Computed values

WMoN2 (Pmm2), (100) surface, 4.3 Å film by GGA-PBEsol → mean nearest-neighbour distance 2.081 Å, slab thickness between the outermost nuclei 2.691 Å, shortest interatomic contact 2.046 Å